| compound | system | theory | remark | result |
|---|---|---|---|---|
| hydroxylated α-cristobalite SiO2(101) with 4.9 single silanols per nm² | reaction O-SiMe3* + H2O → O-H* + SiMe3(OH) (inhibitor's displacement; following O-H* + SiMe3(NMe2) → O-SiMe3* + HNMe2; the grafted Si is bonded to one O of the surface), surface cell area 1.63 nm² | r2SCAN+rVV10 | - | transition-state Bader charge of the reacting Si atom 3.01 e; transition-state Bader charge of the reacting H atom 0.65 e |
| amorphous Si3N4 surface with 4.3 NH2 nm⁻² and 4.3 NH nm⁻² | reaction MoO2Br2 → MoO2Br2* (in which the surface's Si-N bond parts) at a full inhibitor layer of acetic acid (bound by AcOH + NH2* → C2H3O2* + NH3; 4.3 per nm²), less one molecule per cell,, 1.16 nm² surface unit cell | r2SCAN+rVV10 | one patch of a glass that a learned potential made; the slab has a lower form | transition-state Bader charge of the reacting Si atom 3.20 e; transition-state Bader charge of the reacting N atom -1.72 e; transition-state Bader charge of the reacting Mo atom 2.40 e; transition-state Bader charge of the reacting O atom -1.17 e |